Q: What does DFT-r2SCAN give for Ca₂Ta₂Ni₁₁Pd (No. 139)?
A: The V/N is 13.2 Å^3/atom.

Q: What does DFT-r2SCAN give for TiAg (No. 221) (cell parameters taken from TiRu)?
A: The maximum spin magnetic moment on a single atom is 0.815 Bohr magnetons.